Computed values

With rev-vdW-DF2, we obtain for an ordered monolayer of the carboxylic acid C13H23F3O2 (R-COOH → RCOO* + H*, R = 12,12,12-trifluorododecyl, H* on a surface anion) on bare AlN(10-10) (4.32 molecules per nm², 2 per cell) a number of gauche defects in the tails of 0 per cell, an average number of bonds to the surface of 1.5 per molecule and an average distance from the adsorbate's O to the surface Al atoms it is bonded to of 1.85 Å.

Calculations on Sn ad-cluster of 2 atoms on Rh(111) (lowest form found, unreacted with the surface) with DFT-PBEsol (remark: the same calculation in r2SCAN+rVV10 missed its lab check; the program warned about an electronic state) yield an E_b/n relative to isolated gas-phase atoms (positive = bound) of 5.08 eV.

Calculations on the aqueous equilibrium [Ce(H2PO4)(H2O)7]²⁺ + H2PO4⁻ ⇌ [Ce(H2PO4)2(H2O)6]⁺ + H2O (ligand, in any protonation state: phosphate) with LC-ωPBE-D3(BJ)/SMD//B3LYP-D4 with no outer waters (remark: the same calculation in ωB97M-V/SMD missed its lab check; the method's mean absolute error on like measurements is 10.4 log units) yield a log10 of the stability constant at 25 °C of 9.1.

With rev-vdW-DF2, we obtain for the reaction ZrHCpCl2* → ZrCpCl2* + H* on Al-terminated D023-ZrAl3(110) (remark: this method missed its lab check) an activation energy from the adsorbed reactant of 0.43 eV.

With transition-state theory with Eckart tunneling on PBE0-D3(BJ)//ωB97X-D3(BJ), we obtain for Ru(CH2CHCHCH2)(CO)2 + CH3OH → RuH(CH2CHCHCH2)(CH3O)(CO)2 (gas phase, oxidative addition) (remark: the same calculation in ωB97M-V missed its lab check on rates; part of the path wasn't followed, so the barrier may be higher; may be far slower at low pressure) a log10(k_∞/cm³ molecule⁻¹ s⁻¹) at 100 °C of -27.6, a log10(k_∞/cm³ molecule⁻¹ s⁻¹) at 200 °C of -25.0, a log10(k_∞/cm³ molecule⁻¹ s⁻¹) at 300 °C of -23.2 and a log10(k_∞/cm³ molecule⁻¹ s⁻¹) at 400 °C of -21.9.

With DFT-r2SCAN, we obtain for a Ga atom (neighbours O at 1.89, 1.95, 1.97 and 1.98 Å; H at 1.65 Å; nearest metal Ga at 3.10 Å; 1.65 Å from the defect) at an O vacancy holding one H (charge +1; as H on metal; the missing O was bonded to 1 In and 2 Ga; nearest metals In at 1.6 Å, Ga at 1.9 Å, Ga at 3.2 Å, In at 3.2 Å and Ga at 3.3 Å) in amorphous In-Ga oxide (In:Ga = 2:1) (remark: such values missed their lab check; a learned potential made the glass; includes a lasting rearrangement of the glass; the sign means little, as η is near 1) a nuclear quadrupole coupling constant C_Q of ⁷¹Ga of 9.7 MHz and a quadrupolar asymmetry parameter η_Q of 0.92.

Calculations on Si–N bond cleavage in the silicon nitride cluster model Si(OH)2F-NHSiH3 by F⁻ with NH4⁺ in aqueous solution (3 further explicit waters, etchant at 1 mol/L, its parts already together, associative path) with ωB97M-V/C-PCM//B3LYP-D4 (remark: this method missed its lab check) yield a product-complex free energy at 25 °C, referenced to the free reactants of -24.3 kJ mol⁻¹.

With rev-vdW-DF2, we obtain for the reaction HI* → H* + I* on Si-terminated Mo3Si(110) precovered with 6.7 I per nm² (1.35 nm² cell) (remark: this method missed its lab check on clean surfaces' barriers; any barrier to entering the layer is left out) an E_TS relative to the gas-phase reactant of 0.16 eV.

Calculations on an O atom (of a hydroxyl; neighbours Ga at 1.88 Å (which has 4 O), In at 2.18 Å (6 O); H at 0.969 Å; 0.97 Å from the defect) at interstitial H (charge +1; as a hydroxyl; nearest metals Ga at 2.4 Å, In at 2.6 Å, Zn at 2.7 Å, Ga at 2.9 Å and Zn at 3.4 Å) in amorphous InGaZnO4 of low density (5.24 g/cm³) with r²SCAN with half a core hole (remark: such values missed their lab check; a learned potential made the glass) yield a ΔE_onset (O K-edge XAS, relative to the same atom without the defect) of 2.72 eV and a shift of the intensity-weighted mean energy of the O K-edge absorption vs. the same atom with the defect absent of 1.43 eV.

With harmonic transition-state theory on optB88-vdW//rev-vdW-DF2, we obtain for the reaction AlH(CH3)2* → AlH(CH3)* + CH3* on Al/Sc-terminated Al3Sc(111) precovered with 2.5 acac per nm² (2.03 nm² cell, acac: acetylacetonate) (remark: the same calculation in rev-vdW-DF2 missed its lab check on clean surfaces' barriers) a log10(k_1/s⁻¹), forward step, T = 200 °C of 8.3, a log10(k_1/s⁻¹), forward step, T = 300 °C of 9.0, a log10(k_1/s⁻¹), forward step, T = 400 °C of 9.5, a log10 of the backward rate constant in site⁻¹ s⁻¹ at 300 °C and unit coverages of 4.9 and a log10(s_r) at 300 °C, with s_r the reactive sticking coefficient without blocking by the layer of 0.0.

With DFT-HSE06, we obtain for an O vacancy near the interface of HfO2 on GaAs(110) (4.2 Å into the amorphous HfO2 from interface 1, the upper (110) face of GaAs against HfO2, at a site bonded to 4 Hf) (remark: one site in one model; a metastable level; includes a wider rearrangement of the stack; not converged with the cell's size; this method missed its lab check; includes rebonding) a defect level above the GaAs VBM for a change of charge from +1 to 0 with atoms frozen in the initial-state geometry of 1.46 eV, a relaxation energy after the vertical transition from charge +1 to 0 of 1.34 eV and a ΔQ (+1/0) of 19.3 amu^½ Å.

With HSE06 ΔSCF on r²SCAN+rVV10 geometries, we obtain for a C atom (bonded to 2 H and 2 C; one of 2 alike) of intact adsorbed BuOH on hydroxylated monoclinic ZrO2(-111), with 4.5 bridging OH per nm² (coverage 0.75 per nm²) (remark: not checked against measurements; a bond of the surface opens) a core-level C 1s binding-energy shift (relative to C bonded to 2 H and 2 C in gaseous BuOH, a mean over 2 such atoms) of -0.48 eV.

Calculations on interstitial Cr in BN [F-43m] (neutral) with PBEsol (partly with r²SCAN force constants) + T-matrix (remark: not checked against measurements; from a small supercell, whose images affect the defect strongly; rough, as a distortion around the defect is nearly unstable) yield a ν_res, lowest resonant scattering frequency of phonons, sharp or broad, from phase shifts of 3.3 THz.

With LC-ωPBE-D3(BJ)/SMD//B3LYP-D4, we obtain for the reaction of HCl with GaCl2(H2O)–NHGa(OH)2(H2O) (model compound for GaN) that cleaves the Ga–N linkage in aqueous solution (3 further explicit waters, etchant at 1 mol/L, its parts already together, a path on which the metal first binds the new group) (remark: this method missed its lab check; the metal has fewer neighbors than in many solids, so may react far more easily than its film; the metal may hold too few waters; ωB97M-V's barriers on metals are below measured ones; forms with a further bridge, which can be much lower, were left out) a ΔG‡(25 °C, largest rise from reactants or any earlier minimum) of 74.3 kJ mol⁻¹ and a log₁₀(k_TST/s⁻¹) per bond (25 °C, [preassociated etchant] = 1 M) of -0.2.

Calculations on the O-O pair (O(F)–O(F)) in fluorite calcium difluoride (charge 0, D2h symmetry, local vibrational mode: the 2nd highest of 3) with RPBE at r²SCAN's lattice yield a harmonic frequency of 507 cm^-1.

With r²SCAN+rVV10, we obtain for the reaction Zn-O + H2O → Zn-OH + H-O of one molecule with one Zn-O bond in amorphous ZnSnO3 (at one 2.06 Å bond picked as typical, with the attacked Zn bonded to 4 O, and the leaving O to 3 Zn and 1 Sn at angles of 86°, 109° and 118° to the bond, in the product) (remark: a learned potential made the glass; other bonds change too) a Zn(attacked)–O(leaving) distance of 3.11 Å, a separation between the Zn under attack and the incoming molecule's O of 2.12 Å, a distance of the transferred hydrogen atom from the molecule's oxygen atom of 1.47 Å and a r(leaving O···transferred H) of 1.01 Å.

With DFT-r2SCAN, we obtain for a Ga atom (with a share of the trapped electrons; neighbours O at 1.95, 1.96, 1.97 and 2.01 Å; nearest metal Ga at 2.50 Å; 1.85 Å from the defect) at an O vacancy (charge 0; the missing O was bonded to 4 Ga; nearest metals Ga at 1.9 Å, Ga at 1.9 Å, Ga at 2.4 Å, Ga at 2.8 Å and Ga at 3.1 Å) in In-Ga-O in the amorphous phase (In:Ga at. ratio 1:5) (remark: not checked against measurements; a learned potential made the glass; includes a lasting rearrangement of the glass; with the core hole its sign may differ) a ΔE_B(Ga 1s, initial state) with respect to the pristine-film Ga average of -0.35 eV and a defect-induced initial-state shift in the Ga 1s binding energy of the same atom of -0.26 eV.

With r²SCAN+rVV10, we obtain for the band of the Si-O stretch of OH bonded to Si (mixed with the motion of the slab's own bonds; 2 modes per cell) at the reacting site after the step O-H* + SiH2I2 → O-SiH2I* + HI on (101)-oriented alpha-cristobalite SiO2 with 4.9 Q3 Si-OH surface sites per nm² (1.6 nm² cell) (remark: not checked against measurements; the product may have lower forms) an out-of-plane IR intensity per cell of 64 km/mol.

With r²SCAN+rVV10, we obtain for BCl3 adsorbed on Pt(111), with a quarter layer of O in fcc hollows (2×2) (coverage 0.94 per nm², intact) (remark: partly dissociated, with a bond stretched by over 18%; a bond of the surface opens) a distortion energy of the surface on adsorption of 2.26 eV, a ΔE_def of the adsorbate of 3.21 eV, an interaction energy between the deformed adsorbate and the deformed surface of -7.35 eV, a nonlocal dispersion contribution to the adsorption energy of -0.49 eV, a ΔZPE of adsorption of 0.02 eV and a highest harmonic wavenumber of the adsorbate of 1250 cm^-1.

With DFT-HSE06, we obtain for O_i near the SiO2/Si-strained Si0.75Ge0.25(001) interface (1.8 Å into the Si0.75Ge0.25 from interface 1, bonded to 2 Si at charge 0, bonded to 2 Si at charge -2, Fermi level at the VBM of Si0.75Ge0.25, against O2 molecules) (remark: one site in one model; its rebonding leaves an atom further out short of a bond; its depth differs with its charge; not checked against measurements) a formation energy of the defect with charge q = -1 of 0.00 eV.

With rev-vdW-DF2, we obtain for the reaction CH2N* → HCN* + H* on Al-terminated θ-CuAl2(001) precovered with 8.2 N per nm² (1.46 nm² cell) (remark: this method missed its lab check on clean surfaces' barriers; the surface itself rearranges; the layer rearranges into a higher form than its reference, and a lower one may exist; the layer has a lower arrangement that the search missed; the search may have missed a lower arrangement of the layer; may include a further rebuilding of the surface) an activation energy from the adsorbed reactant of 1.05 eV.

With HISS, we obtain for an As dangling bond (backed by one As, one Ga and one In) near the interface of Al2O3 on As-terminated In0.5Ga0.5As(001) (1.3 Å into the In0.5Ga0.5As from interface 1, the upper As-terminated (001) face of In0.5Ga0.5As against Al2O3, total charge -1, reaction: As-H + H in a bond of the channel → bare As + H2) (remark: one path at one site in one model; an end point may not be fully relaxed; may include a change elsewhere in the stack; the path dips below its start; the reactants have a lower arrangement; the products have a lower arrangement; not checked against measurements) an energy of the final state relative to the initial state of 0.18 eV.

With DFT-PBEsol, we obtain for antipolar orthorhombic (Pbca) Hf0.5Zr0.5O2 doped with 3.12 cat.% Be, charge-compensated by oxygen vacancies on 1.56% of the O sites (clamped to the polar phase's (111) plane at +2% biaxial strain, in its own lowest orientation, one quasi-random Zr16Hf15BeO63 cell) (remark: not checked against measurements) a shortest lattice parameter of the pseudocubic cell of 5.061 Å, a pseudocubic lattice parameter b_pc, with a_pc ≤ b_pc ≤ c_pc of 5.108 Å and a long-axis lattice parameter of the pseudocubic cell of 5.288 Å.

With binary-encounter-Bethe (BEB) theory on G0W0 levels//ωB97X-D3(BJ), we obtain for gaseous ScCl2(NiPr2) (name: dichloro(diisopropylamido)scandium) (remark: not checked against measurements) a peak total electron-impact ionisation cross-section of 30.1 Å² and an incident electron energy at maximum ionization cross section of 72 eV.